DFT results

* intermetallic YOs [Pm-3m, no. 221]: r2SCAN volume per atom 19.7 Å³/atom